Computed values

| crystal | space group | case | theory | remark | result |
|---|---|---|---|---|---|
| SrMg2V2O8 | I41cd | - | r²SCAN | - | spontaneous polarization 7.9 μC/cm2; upper bound on the polarization switching barrier 1.0 meV atom⁻¹; potential-well depth of the polar phase (upper limit) 1.0 meV atom⁻¹; upper bound on the ideal switching field 2.7 MV/cm; excess energy of the non-polar reference phase over the polar crystal 1.0 meV atom⁻¹ |
| Cu2HgSiSe2S2 | Fmm2 | - | r2SCAN + SOC | The undoped crystal's own electrons and holes change the coefficient by 10 μV/K or more up to 10¹⁸ per cm³ at 600 K and up to 10¹⁹ at 900 K, and the second set's often at heavier doping and lower temperature too. Those values, of which some even have their sign reversed, hang on the gap, and on giving electrons and holes the same relaxation time. r2SCAN usually makes a gap too narrow. HSE06 gives these bands a gap of 1.30 eV | undoped a-axis Seebeck coefficient at 300 K -708 uV/K; undoped a-axis Seebeck coefficient at 600 K -290 uV/K; undoped a-axis Seebeck coefficient at 900 K -216 uV/K; undoped b-axis Seebeck coefficient at 300 K -588 uV/K; undoped b-axis Seebeck coefficient at 600 K -327 uV/K; undoped b-axis Seebeck coefficient at 900 K -248 uV/K |
| ScTiSbO6 | P-31c | - | r²SCAN | - | static εr 27.6 |
| RbScS2 | R-3m | temp. 300 K | r²SCAN | - | κL along a in a single 100 nm grain 3.9 W/m-K; single-grain lattice thermal conductivity κl (b axis, 100 nm grain) 3.9 W/m-K; c-axis κph within one 100 nm crystallite 1.9 W/m-K |